Calculated properties

When a vacuum-separated ZrO2 (211) slab containing 5 cation planes and constructed from the antipolar orthorhombic structure (space group Pbca) (clean slab, indexed to a 10.1 × 5.3 × 5.1 Å bulk cell) is calculated with LDA on r2SCAN+rVV10 geometries (remark: not checked against measurements), the surface energy (mean of both faces) is 1.43 J/m², the energy relative to the bulk monoclinic (P21/c) phase is 434.1 meV per cation, the energy of the crystal that it was cut from relative to the bulk monoclinic (P21/c) phase is 26.4 meV per cation and the magnitude of the difference between its faces' vacuum levels is 0.00 eV.